Formula & Case & Theory & Remark & Result \\
\hline
Si(100)-(2×1), with one OH and one H on each dimer, and every OH on the same side of the row & reaction O-H* + SiMe3(NMe2) → O-SiMe3* + HNMe2 (SiMe3(NMe2) = (dimethylamino)trimethylsilane), 1.18 nm² cell, gas at 10 Pa & transition-state theory on HSE06-D3(BJ)//r²SCAN+rVV10 & r2SCAN+rVV10 missed its lab check on sticking probabilities & Arrhenius activation energy Ea with the adsorbed state as initial state, T = 250 °C 0.67 eV; log10 of the rate constant from the adsorbed state in s⁻¹ at 250 °C 4.9; log10 of the rate constant of the reverse reaction in s⁻¹ at 250 °C -1.5; log10 of the probability of reaction per gas-surface collision at 250 °C -5.7 \\
amorphous WO3 with 4.1 OH/nm² (model of the native oxide on W) & reaction O-H* + Ru(tmm)(CO)3 → O-Ru(CO)3(tmm·H)* (Ru(tmm)(CO)3 = tricarbonyl(trimethylenemethane)ruthenium) at a full inhibitor layer of trimethoxy(propyl)silane (bound by Si(nPr)(OMe)3 + H* → SiC5H13O2* + CH4O; 2.0 per nm²), less one molecule per cell,, in-plane cell area 1.46 nm², pressure of the gas 10 Pa & transition-state theory on HSE06-D3(BJ)//r²SCAN+rVV10 & not checked against measurements; an unconfirmed saddle; one patch of a glass that a learned potential made; with estimated vibrations & Arrhenius activation energy Ea with the adsorbed state as initial state, T = 250 °C 0.78 eV; log10 of the rate constant from the adsorbed state in s⁻¹ at 250 °C 5.2; log10 of the rate constant of the reverse reaction in s⁻¹ at 250 °C 6.5; log10 of the gross forward rate per site in s⁻¹ at 250 °C, not corrected for the reverse reaction -0.9 \\
bare Ru(0001) slab & reaction Ru(dmbd)(CO)3 → C9H9O3Ru* + H* (by C-H scission; Ru(dmbd)(CO)3 = tricarbonyl(2,3-dimethylbutadiene)ruthenium) at a full inhibitor layer of trimethoxy(propyl)silane (bound by Si(nPr)(OMe)3 → SiC6H15O3* + ½ H2; 1.9 per nm²), in-plane cell area 1.57 nm², pressure of the gas 10 Pa & transition-state theory on rev-vdW-DF2//r²SCAN+rVV10 & not checked against measurements; an unconfirmed saddle; the inhibitors move aside, over an unknown barrier; with estimated vibrations & Arrhenius activation energy Ea with the adsorbed state as initial state, T = 250 °C 1.47 eV; log10 of the rate constant from the adsorbed state in s⁻¹ at 250 °C -2.5; log10 of the rate constant of the reverse reaction in s⁻¹ at 250 °C 6.9; log10 of the probability of reaction per gas-surface collision at 250 °C -18.0 \\
NH2/NH3-terminated AlN(0001), with NH2 on 3/4 and NH3 on 1/4 of the topmost Al atoms & reaction Ru(C6H6)(chd) → Ru(C6H6)* + chd (Ru(C6H6)(chd) = (benzene)(1,3-cyclohexadiene)ruthenium), in-plane cell area 1.00 nm², pressure of the gas 10 Pa & transition-state theory on r²SCAN+rVV10 & this method missed its lab check on sticking probabilities; a lower path may exist; a spin crossing wasn't calculated; the path was followed in a higher electronic state; the polar slab has an unscreened field & Arrhenius activation energy Ea with the adsorbed state as initial state, T = 250 °C 2.61 eV; log₁₀ of the Arrhenius prefactor for the surface reaction starting from the adsorbed state, in s⁻¹, at 250 °C 14.5; log10 of the rate constant from the adsorbed state in s⁻¹ at 250 °C -10.7; log10 of the rate constant of the reverse reaction in s⁻¹ at 250 °C 8.3; log10 of the probability of reaction per gas-surface collision at 250 °C -23.0 \\
bare W(110) slab & reaction Ru(EtCp)2 → C14H17Ru* + H* (by C-H scission; Ru(EtCp)2 = bis(ethylcyclopentadienyl)ruthenium) at a full inhibitor layer of acetic acid (bound by AcOH → C2H3O2* + ½ H2; 7.4 per nm²), in-plane cell area 1.48 nm², pressure of the gas 10 Pa & transition-state theory on rev-vdW-DF2//r²SCAN+rVV10 & not checked against measurements; from a constrained structure, not a true saddle; the inhibitors move aside, over an unknown barrier; with estimated vibrations & Arrhenius activation energy Ea with the adsorbed state as initial state, T = 250 °C 3.51 eV; log10 of the rate constant from the adsorbed state in s⁻¹ at 250 °C -21.2; log10 of the probability of reaction per gas-surface collision at 250 °C -35.7 \\
a-Al2O3 (7.2 OH/nm²) & reaction O-H* + Mo(NMe2)4 → O-Mo(NMe2)3* + HNMe2 (Mo(NMe2)4 = tetrakis(dimethylamido)molybdenum) at a full inhibitor layer of bis(dimethylamino)dimethylsilane (bound by SiMe2(NMe2)2 + H* → SiC4H12N* + C2H7N; 1.8 per nm²), less one molecule per cell,, in-plane cell area 1.11 nm², pressure of the gas 10 Pa & transition-state theory on HSE06-D3(BJ)//r²SCAN+rVV10 & not checked against measurements; an unconfirmed saddle; its electronic state is in doubt; one patch of a glass that a learned potential made; the slab has a lower form; with estimated vibrations & Arrhenius activation energy Ea with the adsorbed state as initial state, T = 250 °C 0.59 eV; log10 of the rate constant from the adsorbed state in s⁻¹ at 250 °C 7.4 \\
a-TiO2 (4.1 OH/nm²) & reaction O-H* + Ti(NMe2)4 → O-Ti(NMe2)3* + HNMe2 (Ti(NMe2)4 = tetrakis(dimethylamido)titanium) at a full inhibitor layer of aniline (bound by aniline + OH* → C6H6N* + H2O; 2.7 per nm²), less one molecule per cell,, in-plane cell area 1.46 nm², pressure of the gas 10 Pa & transition-state theory on rev-vdW-DF2//r²SCAN+rVV10 & not checked against measurements; one patch of a glass that a learned potential made; with estimated vibrations & Arrhenius activation energy Ea with the adsorbed state as initial state, T = 250 °C 0.74 eV; log10 of the rate constant from the adsorbed state in s⁻¹ at 250 °C 6.0; log10 of the rate constant of the reverse reaction in s⁻¹ at 250 °C -0.6; log10 of the probability of reaction per gas-surface collision at 250 °C -3.8 \\
bare Cu(111) & reaction HfCp(NMe2)3 → C11H22HfN3* + H* (by C-H scission; HfCp(NMe2)3 = (cyclopentadienyl)tris(dimethylamido)hafnium) at a full inhibitor layer of pyridine (bound by pyridine → C5H4N* + ½ H2; 4.7 per nm²), less one molecule per cell,, 1.48 nm² cell, gas at 10 Pa & transition-state theory on rev-vdW-DF2//r²SCAN+rVV10 & not checked against measurements; with estimated vibrations & Arrhenius activation energy Ea with the adsorbed state as initial state, T = 250 °C 1.44 eV; log10 of the rate constant from the adsorbed state in s⁻¹ at 250 °C -1.2; log10 of the probability of reaction per gas-surface collision at 250 °C -14.4 \\
SiOCH, modeled as methylated amorphous SiO2 with 2.8 Si-CH3 and 1.4 OH per nm² & reaction O-H* + MoO2Cl2 → O-MoO2Cl* + HCl at a full inhibitor layer of acetylacetone (enol) (bound by Hacac + OH* → C5H7O2* + H2O; 0.7 per nm²), in-plane cell area 1.45 nm², pressure of the gas 10 Pa & transition-state theory on r²SCAN+rVV10 & not checked against measurements; one patch of a glass that a learned potential made; the slab may have a lower form; with estimated vibrations & Arrhenius activation energy Ea with the adsorbed state as initial state, T = 400 °C 1.79 eV; log₁₀ of the Arrhenius prefactor for the surface reaction starting from the adsorbed state, in s⁻¹, at 400 °C 12.4; log10 of the rate constant from the adsorbed state in s⁻¹ at 400 °C -1.0; log10 of the rate constant of the reverse reaction in s⁻¹ at 400 °C 5.5; log10 of the probability of reaction per gas-surface collision at 400 °C -15.0 \\
β-phase Si3N4(0001) covered by 6.0 OH and 6.0 NH per nm² & reaction OH* + BuSH → SBu* + H2O (BuSH = butanethiol), in-plane cell area 1.50 nm², pressure of the gas 10 Pa & transition-state theory on rev-vdW-DF2//r²SCAN+rVV10 & this method missed its lab check on sticking probabilities; the slab has a lower form & Arrhenius activation energy Ea with the adsorbed state as initial state, T = 250 °C 2.26 eV; log10 of the rate constant from the adsorbed state in s⁻¹ at 250 °C -10.7; log10 of the rate constant of the reverse reaction in s⁻¹ at 250 °C -1.4; log10 of the probability of reaction per gas-surface collision at 250 °C -23.6 \\
4H-SiC(0001), with one OH on each top Si atom & reaction OH* + BuSH → SBu* + H2O (BuSH = butanethiol), 0.98 nm² cell, gas at 10 Pa & transition-state theory on r²SCAN+rVV10 & this method missed its lab check on sticking probabilities; a higher saddle may lie on the way; on the hexagonally stacked one of this polytype's two terraces & Arrhenius activation energy Ea with the adsorbed state as initial state, T = 250 °C 3.25 eV; log₁₀ of the Arrhenius prefactor for the surface reaction starting from the adsorbed state, in s⁻¹, at 250 °C 10.5; log10 of the rate constant from the adsorbed state in s⁻¹ at 250 °C -20.8; log10 of the rate constant of the reverse reaction in s⁻¹ at 250 °C -9.8; log10 of the probability of reaction per gas-surface collision at 250 °C -33.9 \\
Si0.5Ge0.5(100), with OH on each dimer's Si and H on its Ge, on alternate sides of the row & reaction aniline → NHPh* + H* (by N-H scission, opening one of the surface's Si-Ge bonds), in-plane cell area 1.22 nm², pressure of the gas 10 Pa & transition-state theory on r²SCAN+rVV10 & this method missed its lab check on sticking probabilities; a higher saddle may lie on the way; one random arrangement of the alloy & Arrhenius activation energy Ea with the adsorbed state as initial state, T = 250 °C 0.95 eV; log₁₀ of the Arrhenius prefactor for the surface reaction starting from the adsorbed state, in s⁻¹, at 250 °C 12.0; log10 of the rate constant from the adsorbed state in s⁻¹ at 250 °C 2.9; log10 of the rate constant of the reverse reaction in s⁻¹ at 250 °C 1.1; log10 of the gross forward rate per site in s⁻¹ at 250 °C, not corrected for the reverse reaction -4.1 \\
amorphous HfO2 with 6.7 OH per nm² & reaction O-H* + HfI4 → O-HfI3* + HI at a full inhibitor layer of bis(dimethylamino)dimethylsilane (bound by SiMe2(NMe2)2 + H* → SiC4H12N* + C2H7N; 1.7 per nm²), less one molecule per cell,, 1.19 nm² cell, gas at 10 Pa & transition-state theory on r²SCAN+rVV10 & not checked against measurements; from a constrained structure, not a true saddle; one patch of a glass that a learned potential made; the top may be a constrained point on the way into the layer; with estimated vibrations & Arrhenius activation energy Ea with the adsorbed state as initial state, T = 250 °C 0.22 eV; log₁₀ of the Arrhenius prefactor for the surface reaction starting from the adsorbed state, in s⁻¹, at 250 °C 13.5; log10 of the rate constant from the adsorbed state in s⁻¹ at 250 °C 11.4; log10 of the probability of reaction per gas-surface collision at 250 °C 0.0 \\
clean TiN(100) & reaction Mo(NMe2)4 → C8H23MoN4* + H* (by C-H scission, on the surface's metal atoms; Mo(NMe2)4 = tetrakis(dimethylamido)molybdenum) at a full inhibitor layer of aniline (bound by aniline → C6H6N* + ½ H2; 4.5 per nm²), less one molecule per cell,, in-plane cell area 1.78 nm², pressure of the gas 10 Pa & transition-state theory on r²SCAN+rVV10 & not checked against measurements; from a constrained structure, not a true saddle; with estimated vibrations & Arrhenius activation energy Ea with the adsorbed state as initial state, T = 250 °C 1.62 eV; log₁₀ of the Arrhenius prefactor for the surface reaction starting from the adsorbed state, in s⁻¹, at 250 °C 8.0; log10 of the rate constant from the adsorbed state in s⁻¹ at 250 °C -7.6; log10 of the probability of reaction per gas-surface collision at 250 °C -19.9 \\
bare Mo(110) & reaction [C4H9S]* + InMe3 → Me* + [C4H9S]InMe2 (InMe3 = trimethylindium) at a full inhibitor layer of butanethiol (bound by BuSH → C4H9S* + ½ H2; 5.9 per nm²), 1.54 nm² cell, gas at 10 Pa & transition-state theory on r²SCAN+rVV10 & not checked against measurements; from a constrained structure, not a true saddle; the top may be a constrained point on the way into the layer; with estimated vibrations & Arrhenius activation energy Ea with the adsorbed state as initial state, T = 250 °C 3.00 eV; log₁₀ of the Arrhenius prefactor for the surface reaction starting from the adsorbed state, in s⁻¹, at 250 °C 12.1; log10 of the rate constant from the adsorbed state in s⁻¹ at 250 °C -16.8; log10 of the probability of reaction per gas-surface collision at 250 °C -29.8 \\
Cu2O(100) with 5.6 bridging OH per 100 Å² (model for the native oxide on copper) & reaction O-H* + HfCp2Cl2 → O-Hf(C5H5)2Cl* + HCl (HfCp2Cl2 = dichlorobis(cyclopentadienyl)hafnium), in-plane cell area 1.43 nm², pressure of the gas 10 Pa & transition-state theory on rev-vdW-DF2//r²SCAN+rVV10 & this method missed its lab check on sticking probabilities & Arrhenius activation energy Ea with the adsorbed state as initial state, T = 250 °C 0.49 eV; log10 of the rate constant from the adsorbed state in s⁻¹ at 250 °C 8.1; log10 of the rate constant of the reverse reaction in s⁻¹ at 250 °C 11.1; log10 of the probability of reaction per gas-surface collision at 250 °C -2.4 \\
amorphous MoO3 with 4.1 OH per nm² (a model of molybdenum's native oxide) & reaction O-H* + MoCl5 → O-MoCl4* + HCl at a full inhibitor layer of butanethiol (bound by BuSH + OH* → C4H9S* + H2O; 4.1 per nm²), less one molecule per cell,, 1.46 nm² cell, gas at 10 Pa & transition-state theory on HSE06-D3(BJ)//r²SCAN+rVV10 & not checked against measurements; from a constrained structure, not a true saddle; one patch of a glass that a learned potential made; the products lie above the transition state; with estimated vibrations & Arrhenius activation energy Ea with the adsorbed state as initial state, T = 400 °C 1.14 eV; log10 of the rate constant from the adsorbed state in s⁻¹ at 400 °C 5.1; log10 of the probability of reaction per gas-surface collision at 400 °C -4.9 \\